Formula	Theory	Remark	Shortest La–Te interatomic distance at charge -2 [Å]	Bader charge of the La atom in charge state -2 [e]
free-standing 2H-MoTe2 monolayer with La at the Mo site	HSE06	such sites, shapes and spins missed their lab check	3.04	1.46